Calculated properties

rhodium(001) deposited on magnesium carbonate (10−14)
functional: r2SCAN+rVV10
remark: this method failed a lab check: a work of adhesion's change between two substrates
ideal work of separation (W_sep): 0.830 J m⁻²
min(W_sep, 2γ_metal): 0.830 J m⁻²
contact angle (CA): 137 degrees

Fm-3m Xe(110) on Pmc21 ScAlN2(110) [wurtzite (10-10)]
functional: r2SCAN+rVV10 with HSE06 band edges
band offset VBM(Xe) − VBM(ScAlN2): -3.17 eV
band offset CBM(Xe) − CBM(ScAlN2): -0.408 eV

titanium trialuminide (001) [I4/mmm]/thulium oxyiodide (001) [P4/nmm] stack, coincidence cell 2
functional: r2SCAN+rVV10 with HSE06 band edges
remark: this method failed a lab check: a barrier's change between two metals on one substrate; 4f levels left out
barrier height ΦBn: 1.00 eV
barrier height ΦBp: 3.01 eV

lanthanum(110) [Fm-3m]/rhodium(110) [Fm-3m] stack, coincidence cell 3
functional: r2SCAN+rVV10
separation work: 4.42 J m⁻²
smallest cross-interface atomic separation: 2.62 Å
contact potential: -1.55 eV

bilayer with arsenene on top of bismuth tellurobromide
functional: HSE06 with r2SCAN's spin-orbit shift
theoretical Eg(BiTeBr): 1.41 eV
theoretical Eg(arsenene): 2.12 eV

yttrium(0001) deposited on dititanium nitride (101)
functional: r2SCAN+rVV10
ideal work of separation (W_sep): 2.74 J m⁻²
min(W_sep, 2γ_metal): 2.42 J m⁻²
contact angle (CA): 0 degrees
interfacial distance: 2.04 Å

Ge/Si0.96875Ge0.03125 on Si0.25Ge0.75(001)
functional: HSE06 + spin-orbit coupling
band offset CBM(Si0.96875Ge0.03125) − CBM(Ge): -0.707 eV
band offset VBM(Ge) − VBM(Si0.96875Ge0.03125): 0.632 eV
theoretical Eg(Ge): 0.704 eV
theoretical Eg(Si0.96875Ge0.03125): 0.629 eV

tantalum carbide (100) [Fm-3m]/MgPdF6(21-3-2) [R-3] stack
functional: r2SCAN+rVV10 with HSE06 band edges
remark: this method failed a lab check: a barrier's change between two metals on one substrate
barrier height ΦBn: 0.556 eV
barrier height ΦBp: 3.68 eV